With r2SCAN+rVV10, we obtain for the ligand transfer F* + AlCl(CH3)2 → CH3* + AlFCl(CH3), which hands CH3 to a top Al atom (originally bonded to 6 F) on α-AlF3(01-12) at its sixfold site (1.92 nm² cell) a length of the new C-Al bond in the product of 1.95 Å.
Calculations on the ligand transfer F* + Al(CH3)3 → CH3* + AlF(CH3)2, which hands CH3 to a top Al atom (originally bonded to 4 F and 2 O) on amorphous form of AlOF (cell area 1.39 nm²) with r2SCAN+rVV10 (remark: one site of one small amorphous model; the starting site has a lower form) yield a length of the new C-Al bond in the product of 1.93 Å.